{"compound": "monoclinic ZrPtS3Se", "space_group": "#6", "method": "rev-vdW-DF2", "polycrystalline shear modulus in the Voigt-Reuss-Hill approximation [GPa]": 23.01, "Young's modulus (Voigt–Reuss–Hill average) [GPa]": 57.61, "Poisson's ratio ν_H in the Hill approximation": 0.252}
{"compound": "rhombohedral Hg4ZnS4Se", "space_group": "#160", "method": "SevenNet-0 (machine-learned potential)", "atomic volume [Å³ per atom]": 26.4}